{"compound": "(100)-oriented MgLaGa2Al surface", "space_group": "I-4m2", "system": "4.3 Å thick film", "method": "v2-sregTM", "remark": "doubtful", "work function [eV]": 3.6}
{"compound": "(11-20)-oriented Ni2AuInSb surface", "space_group": "P3m1", "system": "4.2 Å thick film", "method": "HSE06", "work function [eV]": 4.6}
{"compound": "(001)-oriented SrMg2Ag surface", "space_group": "Cmcm", "system": "16.9 Å thick film", "method": "HSE06", "work function [eV]": 3.3}
{"compound": "(001)-oriented MgPd2 surface", "space_group": "Pnma", "system": "12.2 Å thick film", "method": "HSE06", "work function [eV]": 4.1}
{"compound": "(110)-oriented NiCu4 surface", "space_group": "I4/m", "system": "4.0 Å thick film", "method": "HSE06", "work function [eV]": 4.4}
{"compound": "(110)-oriented Ti2TaNbC4 surface", "space_group": "P4mm", "system": "8.8 Å thick film", "method": "HSE06", "work function [eV]": 3.8}
{"compound": "Ti2Al", "space_group": "P-62m", "system": "(10-10) surface, 13.0 Å film", "method": "LDA", "work function [eV]": 3.4}
{"compound": "(001)-oriented IrRh8 surface", "space_group": "I4/mmm", "system": "5.7 Å thick film", "method": "mTASK", "work function [eV]": 4.3}
{"compound": "RhAsP", "space_group": "P21", "system": "(001) surface, 13.7 Å film", "method": "PBEsol", "work function [eV]": 5.0}
{"compound": "(010)-oriented BaSi surface", "space_group": "Pnma", "system": "4.1 Å thick film", "method": "PBEsol", "work function [eV]": 2.0}
{"compound": "TbB2", "system": "(11-20) film, about 8 Å thick, with Lu for the outermost Tb", "method": "PBEsol", "work function [eV]": 3.4}
{"compound": "(10-10)-oriented Zr3RuRh2 surface", "space_group": "P-3m1", "system": "8.0 Å thick film", "method": "rMS-RPBEl", "work function [eV]": 3.4}
{"compound": "(010)-oriented TiCu2 surface", "space_group": "Cmcm", "system": "11.3 Å thick film", "method": "HSEsol", "work function [eV]": 4.7}
{"compound": "(100)-oriented W2IrRh surface", "space_group": "I4/mmm", "system": "7.7 Å thick film", "method": "rMS-RPBEl", "work function [eV]": 4.6}
{"compound": "HfZrCuSi4", "system": "(001)-oriented film, approximately 7 Å thick, indexed in the unit cell of the ordered structure", "method": "SG4", "work function [eV]": 4.3}
{"compound": "(10-10)-oriented Ti3Ir2Zn3 surface", "space_group": "P-62m", "system": "6.0 Å thick film", "method": "HSE06", "work function [eV]": 4.2}
{"compound": "(11-20)-oriented ZrInSeS surface", "space_group": "R3m", "system": "5.4 Å thick film", "method": "optB86b-vdW", "work function [eV]": 4.3}
{"compound": "(100)-oriented Ca2Ir2Ni surface", "space_group": "Immm", "system": "10.8 Å thick film", "method": "v2-sregTM", "work function [eV]": 3.4}
{"compound": "Hf2Sn", "system": "(001)-oriented film, ≈14 Å thick, Hf → Ti substitution at the outermost Hf sites", "method": "PBEsol", "work function [eV]": 3.4}
{"compound": "(100)-oriented Nb8Ir surface", "space_group": "I4/mmm", "system": "9.7 Å thick film", "method": "HSE06", "work function [eV]": 3.6}
{"compound": "(100)-oriented D022 VAl3 surface", "system": "7.5 Å thick film", "method": "r²SCAN", "remark": "doubtful", "work function [eV]": 4.5}
{"compound": "Na3CrO4", "space_group": "I-42m", "system": "(100) surface, 10.0 Å film", "method": "PBEsol", "work function [eV]": 2.9}
{"compound": "(001)-oriented ZnInGa surface", "space_group": "C2/m", "system": "17.9 Å thick film", "method": "MVS", "remark": "doubtful: the run may have ended in a false, metastable or unconverged electronic or spin state", "work function [eV]": 4.2}
{"compound": "(110)-oriented Nb4VIr5 surface", "space_group": "P4/mmm", "system": "4.0 Å thick film", "method": "PBEsol", "work function [eV]": 4.5}